crystal & space group & case & theory & volume [Å³ per atom] \\
\hline
Hf3Ru3BiAs2 & P3 & - & DFT-PBEsol & 17.0 \\
Ni$_2$Lu$_3$Ge$_3$ & No. 63 & - & DFT-PBE & 18.1 \\
InB5N3P3 & P-6m2 & - & rev-vdW-DF2 & 14.1 \\
luzonite Ga3AlAs4 & P-43m & -1.2% biaxial strain in the (001) plane & GFN1-xTB (tight binding) & 23.1 \\
CoCu & P-6m2 & - & MEAM (force field) & 11.5 \\
TaNb5N6 & P-6m2 & +2.4% biaxial strain in the (0001) plane & MACE-MPA-0 (machine-learned potential) & 11.2 \\
ordered Hg$_{0.25}$Zn$_{0.75}$S$_{0.5}$Se$_{0.5}$ & No. 38 & -1% isotropic strain within the (010) plane & Stillinger-Weber (force field) & 22.4 \\
SnCo$_3$Nb$_3$GeSi$_2$ & No. 6 & - & DFT-PBEsol & 15.2 \\